When La5Au2 (space group No. 15) is calculated with DFT (r2SCAN), the cell volume per atom is 33.0 Å³/atom. We ran HSEsol on ZnGaPS (space group No. 160) and found that its cell volume per atom is 19.7 Å³/atom.